1. ScAu3 (P63/mmc), (0001) surface, 4.8 Å film: PET-OMat-S (machine-learned potential) specific surface energy 0.91 J m-2